{"formula": "CrVO₃", "sg": "#160", "xc": "r2SCAN+U", "misfit strain for the best symmetry-preserving match to SrTiO₃(111) [%]": 0.5}